Simulation summary

Mn at the Σ3 (112)[11̄0] symmetric tilt grain boundary (coherent twin) in bcc Mo, substitutional solute on the Mo site, 2.74 atoms nm⁻² by r2SCAN → closest Mn-Mo approach 2.68 angstrom, q_Bader(Mn solute) 0.24 e, additional expansion perpendicular to the boundary plane vs. the clean boundary -0.05 angstrom